Simulation summary

With HSE06, we obtain for a silicon vacancy close to the interface between a SiO2 overlayer and 4H-SiC(1-100) (in 4H-SiC, 3.7 Å from interface 1, site coordinated by 4 C) (remark: one site in one model; the defect moves or rebonds away from this site) a net spin moment (charge state 0) of 2 μB, a shortest distance across the vacancy, C-C (charge state 0) of 1.56 Å and a largest Hirshfeld spin of one atom, on C (charge state 0) of 0.47 μB.
With HSE06, we obtain for the oxygen vacancy after N addition in the near-interface region of Al2O3 (amorphous) on In2O3(001) (bixbyite) (distance to interface 1: 4.7 Å, bixbyite In2O3 side) (remark: one site in one model; the defect moves or rebonds away from this site) a net spin moment (charge state +4) of 1 μB, a length of the N atom's shortest bond, to O (charge state +4) of 1.322 Å, an intrinsic atomic orbital (IAO) charge of the N atom (charge state +4) of 0.11 e and a largest Hirshfeld spin of one atom, on N (charge state +4) of 0.54 μB.
With HSE06, we obtain for interstitial H near the interface of Al2O3 on Si(001) (0.0 Å into the amorphous Al2O3 from interface 2, the lower (001) face of Si against Al2O3, bonded to 1 Si at charge +1, bonded to 1 Si at charge -1) (remark: one site in one model) a net spin moment (charge state -1) of 0.00 μB, a length of the H atom's shortest bond, to Si (charge state -1) of 1.503 Å and an intrinsic atomic orbital (IAO) charge of the H atom (charge state -1) of -0.17 e.
With HSE06, we obtain for O interstitial near the amorphous HfO2/amorphous InGa3Zn2O8 interface (6.3 Å into the amorphous InGa3Zn2O8 from interface 1, bonded to 1 Ga + 1 O at charge +1, bonded to 1 Ga + 1 In + 2 Zn at charge -2) (remark: one site in one model) a net spin moment (charge state 0) of 0.00 μB, a length of the O atom's shortest bond, to O (charge state 0) of 1.441 Å and an intrinsic atomic orbital (IAO) charge of the O atom (charge state 0) of -0.54 e.
With HSE06, we obtain for Ga replacing Al near the interface of an amorphous Al2O3 layer on amorphous InGaZn4O7 (5-coordinated site (all O) in amorphous Al2O3, 1.8 Å away from interface 2) (remark: one site in one model) a net spin moment (charge state 0) of 0.00 μB, a length of the Ga atom's shortest bond, to O (charge state 0) of 1.839 Å and an intrinsic atomic orbital (IAO) charge of the Ga atom (charge state 0) of 1.06 e.
Calculations on interstitial O near the interface of Al2O3 on GaN(0001) (2.2 Å into the GaN from interface 1, the Ga face, (0001), of GaN against Al2O3, bonded to 4 Ga at charge +2, bonded to 3 Ga at charge -2) with HSE06 (remark: one site in one model) yield a net spin moment (charge state -1) of 1 μB, a length of the O atom's shortest bond, to Ga (charge state -1) of 1.796 Å, an intrinsic atomic orbital (IAO) charge of the O atom (charge state -1) of -0.76 e and a largest Hirshfeld spin of one atom, on N (charge state -1) of 0.68 μB.
With HSE06+D3(BJ), we obtain for an O vacancy near the interface of amorphous Al2O3 on monolayer MoS2 (4.4 Å into the amorphous Al2O3 from interface 1, at a site bonded to 3 Al) (remark: one site in one model) a net spin moment (charge state +1) of 1 μB, a shortest distance across the vacancy, Al-Al (charge state +1) of 3.08 Å and a largest Hirshfeld spin of one atom, on Al (charge state +1) of 0.33 μB.
Calculations on C on Hf's site near the interface of monoclinic HfO2(001) on amorphous SiO2 (0.4 Å into monoclinic HfO2 from interface 2, site bonded to 7 O) with HSE06 (remark: one site in one model) yield a net spin moment (charge state 0) of 0.00 μB, a length of the C atom's shortest bond, to O (charge state 0) of 1.256 Å and an intrinsic atomic orbital (IAO) charge of the C atom (charge state 0) of 0.81 e.
Calculations on V_O–H complex near the a-ZrO2/a-Al2O3 interface (d_int = 0.6 Å (in a-ZrO2, from interface #1)) with HSE06 (remark: one site in one model) yield a net spin moment (charge state 0) of 1 μB, a length of the H atom's shortest bond, to Zr (charge state 0) of 2.070 Å, an intrinsic atomic orbital (IAO) charge of the H atom (charge state 0) of -0.27 e and a largest Hirshfeld spin of one atom, on Zr (charge state 0) of 0.36 μB.
With HSE06, we obtain for an O vacancy with added N near the interface of amorphous SiO2 on β-Ga2O3(-201) (at a depth of 1.0 Å inside the β-Ga2O3, measured from interface 1) (remark: one site in one model; the passivant doesn't stay bonded at the defect) a net spin moment (charge state +4) of 1 μB, a length of the N atom's shortest bond, to O (charge state +4) of 1.129 Å, an intrinsic atomic orbital (IAO) charge of the N atom (charge state +4) of 0.15 e and a largest Hirshfeld spin of one atom, on N (charge state +4) of 0.55 μB.
Calculations on Zn on Si's site near the interface of pseudomorphic Si0.75Ge0.25 on Si(001) (site with 4 bonded Si neighbours, 2.0 Å into Si from interface 1) with HSE06 (remark: one site in one model) yield a net spin moment (charge state -2) of 0.00 μB, a length of the Zn atom's shortest bond, to Si (charge state -2) of 2.351 Å and an intrinsic atomic orbital (IAO) charge of the Zn atom (charge state -2) of 1.26 e.
Calculations on interstitial H near the interface of SiO2 on the polar faces of Al0.25Ga0.75N (4.8 Å into the Al0.25Ga0.75N from interface 2, the N face, (000-1), of Al0.25Ga0.75N against SiO2, bonded to 1 N at charge +1, bonded to 3 Al at charge -1) with HSE06 (remark: one site in one model) yield a net spin moment (charge state -1) of 0.00 μB, a length of the H atom's shortest bond, to Al (charge state -1) of 1.755 Å and an intrinsic atomic orbital (IAO) charge of the H atom (charge state -1) of -0.30 e.
With HSE06+D3(BJ), we obtain for H at an interstitial site near the interface between the WS2 monolayer and its amorphous HfO2 overlayer (interface 1, 0.4 Å deep in monolayer WS2, binds 1 O when in charge state +1 and 1 Hf when in charge state -1) (remark: one site in one model; its depth differs with its charge) a net spin moment (charge state -1) of 0.00 μB, a length of the H atom's shortest bond, to Hf (charge state -1) of 1.910 Å and an intrinsic atomic orbital (IAO) charge of the H atom (charge state -1) of -0.37 e.
With HSE06, we obtain for In replacing Hf near the interface of an amorphous HfO2 layer on amorphous In3GaZn2O8 (6-coordinated site (all O) in amorphous HfO2, 5.7 Å away from interface 1) (remark: one site in one model) a net spin moment (charge state 0) of 1 μB, a length of the In atom's shortest bond, to O (charge state 0) of 2.081 Å, an intrinsic atomic orbital (IAO) charge of the In atom (charge state 0) of 1.16 e and a largest Hirshfeld spin of one atom, on O (charge state 0) of 0.82 μB.
With HSE06, we obtain for Si replacing Ga near the interface of an amorphous Al2O3 layer on amorphous InGaZnO4 (5-coordinated site (all O) in amorphous InGaZnO4, 0.3 Å away from interface 2) (remark: one site in one model) a net spin moment (charge state +1) of 0.00 μB, a length of the Si atom's shortest bond, to O (charge state +1) of 1.630 Å and an intrinsic atomic orbital (IAO) charge of the Si atom (charge state +1) of 1.72 e.
Calculations on substitutional nitrogen (N_O) with additional hydrogen near the a-SiO2/a-InGaZnO4 heterointerface (d_int = 1.3 Å (in a-InGaZnO4, from interface #1)) with HSE06 (remark: one site in one model; the passivant doesn't stay bonded at the defect) yield a net spin moment (charge state +6) of 0.00 μB.
With rev-vdW-DF2 on r²SCAN+rVV10 geometries, we obtain for one Br atom on free-standing graphene with a four-atom hole (one C and its three neighbours) whose 6 rim atoms each carry one H (activated complex for permeation) a net spin moment of 1 μB.
With HSE06, we obtain for an O vacancy defect near the Si(001)–nitrided SiO2 interface (2-coordinated site (all Si) in amorphous SiO2, 4.0 Å away from interface 1) (remark: one site in one model) a net spin moment (charge state 0) of 0.00 μB and a shortest distance across the vacancy, Si-Si (charge state 0) of 2.45 Å.
Calculations on V_Si near the interface of HfO2-capped SiO2 on Si(001) (in Si, 1.7 Å from interface 1 (upper Si(001) face in contact with SiO2), site coordinated by 4 Si) with HSE06 (remark: one site in one model) yield a net spin moment (charge state -1) of 1 μB, a shortest distance across the vacancy, Si-Si (charge state -1) of 3.28 Å and a largest Hirshfeld spin of one atom, on Si (charge state -1) of 0.25 μB.
Calculations on an ordinary Ge–Ge bond carrying an added O atom near the GeO2/Ge(001) interface, with the GeO2 nitrided (z = 1.1 Å into Ge, with z = 0 at interface 2) with HSE06 (remark: one site in one model; the defect moves or rebonds away from this site) yield a net spin moment (charge state 0) of 0.00 μB, a length of the O atom's shortest bond, to Ge (charge state 0) of 1.753 Å and an intrinsic atomic orbital (IAO) charge of the O atom (charge state 0) of -0.79 e.
With HSE06, we obtain for interstitial H near the interface of nitrided SiO2 on Si0.75Ge0.25(110) strained to Si (5.1 Å from interface 2 in a-SiO2, bonded to 1 O for q = +1 and to 1 Si for q = -1) (remark: one site in one model; its depth differs with its charge) a net spin moment (charge state +1) of 0.00 μB, a length of the H atom's shortest bond, to O (charge state +1) of 0.985 Å and an intrinsic atomic orbital (IAO) charge of the H atom (charge state +1) of 0.44 e.
With r2SCAN, we obtain for a single Ag interstitial in silicon-rich amorphous SiN:H with 13% H content (q = 0 e, averaged over the simulation cells) (remark: the glass is a bond-switching model; the guest binds to a flaw of the glass in some cells) a net spin moment (at the start of migration) of 1 μB, a distance from Ag to its nearest atom (at the start of migration) of 2.08 Å and a strain energy of the glass (at the start of migration) of 2.42 eV.
Calculations on an O vacancy with added H near the interface of amorphous HfO2 on amorphous InGaZnO4 (6.3 Å into the amorphous InGaZnO4 from interface 1) with HSE06 (remark: one site in one model; the passivant doesn't stay bonded at the defect; its depth differs with its charge) yield a net spin moment (charge state +3) of 0.00 μB, a length of the H atom's shortest bond, to O (charge state +3) of 0.976 Å and an intrinsic atomic orbital (IAO) charge of the H atom (charge state +3) of 0.38 e.
With HSE06, we obtain for In interstitial near the amorphous HfO2/amorphous InGaZn4O7 interface (4.4 Å into the amorphous InGaZn4O7 from interface 1, bonded to 5 O at charge +3) (remark: one site in one model; the defect moves or rebonds away from this site) a net spin moment (charge state +3) of 0.00 μB, a length of the In atom's shortest bond, to O (charge state +3) of 2.059 Å and an intrinsic atomic orbital (IAO) charge of the In atom (charge state +3) of 1.11 e.